Computed values

When a tetragonal AgPdZr(110) slab [No. 107] (thickness t = 12.3 Å) is calculated with r²SCAN+SOC, the workfunction is 4.26 eV. When a 2D sheet of monoclinic Sn2ZrS4Se2 [No. 12] (2-layer slab) is calculated with BEEF-vdW, the CBM depth below vacuum is 5.84 eV.